Calculated properties

At the r2SCAN+rVV10 level, a surface Al atom (bonded to 4 N, and to Mg of the adsorbate; 0.9 Å below the adsorbate-free surface's top heavy atom) beside intact adsorbed MgCp2 on clean AlN(10-10) surface (adsorbate coverage of 1.08 per nm²) (remark: partly dissociated, with a bond stretched by over 18%) shows a length of the shortest aluminum–nitrogen bond of 1.87 angstrom, a longest Al–N bond length of 1.89 angstrom and a r(Al_surf–Mg_ads) of 2.62 angstrom.